{"formula": "AuIn6Ni2Pd", "sg": "No. 6", "xc": "vdW-DF-cx", "DOS near EF (about ±0.4 eV) [states/eV per atom]": 0.287}
{"formula": "Ag6MgY", "sg": "No. 12", "case": "lutetium-on-yttrium substitution, 1 in 4", "xc": "GAM", "DOS near EF (about ±0.4 eV) [states/eV per atom]": 0.383}
{"formula": "Ge4TaZr5", "sg": "No. 83", "case": "neutral native germanium interstitial, 30-atom cell", "xc": "mTASK", "DOS near EF (about ±0.4 eV) [states/eV per atom]": 0.431}
{"formula": "Zr2Si", "sg": "I4/mcm", "xc": "LDA", "DOS near EF (about ±0.4 eV) [states/eV per atom]": 0.625}
{"formula": "CHfRu3", "sg": "No. 221", "xc": "r2SCAN-L", "DOS near EF (about ±0.4 eV) [states/eV per atom]": 0.329}
{"formula": "BaZn5", "sg": "No. 63", "case": "gold-on-zinc substitution (site 2 of 3), 1 in 20", "xc": "HISS", "DOS near EF (about ±0.4 eV) [states/eV per atom]": 0.353}
{"formula": "Au2LaLiZn2", "sg": "No. 12", "xc": "GGA-PBEsol", "DOS near EF (about ±0.4 eV) [states/eV per atom]": 0.520, "Hill shear modulus [GPa]": 20.92, "polycrystalline Young's modulus (Hill) [GPa]": 57.80, "Poisson's ratio (Hill)": 0.381, "longitudinal wave velocity of the polycrystalline aggregate [km s⁻¹]": 3.362, "polycrystalline shear wave velocity [km s⁻¹]": 1.473}
{"formula": "AgAu3Sr2", "sg": "No. 8", "case": "neutral missing silver atom, 24-atom cell", "xc": "r²SCAN", "DOS near EF (about ±0.4 eV) [states/eV per atom]": 0.307}
{"formula": "TaPt2Se5Te", "sg": "Cm", "case": "Sb substituting for Te, 1 in 6", "xc": "r2SCAN+D3(BJ)", "remark": "doubtful: the cells may differ in a second way, such as a distortion that only some of them made, so their differences needn't come from the stated change", "DOS near EF (about ±0.4 eV) [states/eV per atom]": 0.206}
{"formula": "CaLaMgPt2", "sg": "No. 22", "xc": "HSE", "DOS near EF (about ±0.4 eV) [states/eV per atom]": 0.438}
{"formula": "GaMgPd4Y6", "sg": "No. 139", "xc": "GGA-PBEsol", "DOS near EF (about ±0.4 eV) [states/eV per atom]": 0.691, "highest Gamma-point phonon wavenumber of the calculated cell [cm-1]": 247.5, "alloy formation enthalpy from the P4/mmm parent compounds Y3Pd2Mg and Y3Pd2Ga [meV/atom]": 1.663}
{"formula": "Ge6SiSn", "sg": "No. 160", "case": "neutral missing germanium atom (site 6 of 6), 32-atom cell", "xc": "r²SCAN", "DOS near EF (about ±0.4 eV) [states/eV per atom]": 0.135}